Simulation summary

alpha-GeSe in Pnma, Gd on Ge's site / hybrid DFT (HSE06) / shortest Gd–Se bond length, q = +1: 2.87 Å / off-center distance of the Gd dopant, charge state +1: 0.62 Å